Calculated properties

* orthorhombic CsMgAlF₆ in Imma, orthorhombic: PBE ρ_calc 3.71 g/cm^3, energy above the convex hull of competing phases -40 meV/atom, cohesive energy of the solid 4.84 eV per atom
* orthorhombic KNiAlF₆ in Imma, orthorhombic: r2SCAN+U ρ_calc 3.25 g/cm^3, energy above the convex hull of competing phases 6 meV/atom